Crystal	Case	Functional	Remark	Quadrupole coupling C_Q of ¹⁷O [MHz]
amorphous form of InGaZnO4	O atom (bonded to 1 In, 2 Ga and 1 Zn; 2.77 Å from the defect) at an O vacancy holding one H (charge -1; as H on metal; the missing O was bonded to 1 In, 1 Ga and 1 Zn; nearest metals Zn at 2.0 Å, In at 2.1 Å, Ga at 2.2 Å, Ga at 2.6 Å and Ga at 2.9 Å)	HSE06 on r2SCAN geometries	such values missed their lab check; a learned potential made the glass; it may ionize in a larger cell; metals trap two of the electrons, and in HSE06 such forms are almost never as stable as charge +1	-3.19